Our DFT code (PBEsol) gives GaAs: GaAs with 2 N and 1 H added, and 2 As and 1 Ga removed, in charge state −2, structure c4ce78 an energy referenced to the starting point of 2.72 eV.
VASP (PBEsol) gives SnS (dopant: Na, doping density: 10^20/cm³, growth: 400 °C at anion share 1) a log10 of the hole concentration in cm⁻³ of 20.00, a log10 of the solid solubility limit in atoms/cm³ of 20.31 and a supersaturation of the dopant of -0.117 eV.
r2SCAN predicts that hydrogen at an interstitial site (H(i)) in ZrNi4Al8 in No. 139 has a binding energy of a single interstitial H atom of -0.45 eV, a ΔV on adding one H atom of 2.4 Å³ and a M_tot(host cell + one H atom) − M_tot(host cell) of 0.00 Bohr magnetons.
r2SCAN gives Mg6Cd2Sn in No. 189 a formation energy from the elements of -0.10 eV atom⁻¹.
r²SCAN+rVV10 predicts that ordered Sn0.5Ge0.5S2 in No. 12 has a ρ of 3.83 g/cm3, a formation energy ΔE_cp relative to the most competing phases of 49 meV per atom and an atomisation energy per atom of 3.72 eV atom⁻¹.
HSE06 predicts that NbVO2F6 in No. 38 has a calculated min. direct gap of 3.91 eV.
r2SCAN predicts that CaRhGe in Pnma has a formation energy from the elements of -0.81 eV atom⁻¹.
r²SCAN+rVV10 gives Cs2CdBr6 in P2/m a ρ of 4.13 g/cm3 and an atomisation energy per atom of 2.60 eV atom⁻¹.
HSE06+D3 gives InIO5 in No. 12 a formation energy from the elements of -0.54 eV atom⁻¹.
r2SCAN gives Nb5Ga4(11-21) in No. 193 an E_surf of 2.25 J m-2.
r²SCAN+rVV10 gives ZrSnSe3(1 0 1) in No. 62 an E_surf of 0.25 J m-2.
Quantum ESPRESSO (PBE, equivalent core) predicts that the H3CO–Si–Si–Br dimer under +1% strain has a Si 2p CLS (left atom) of 0.77 eV and a Si 2p core-level shift of the right atom of 0.50 eV.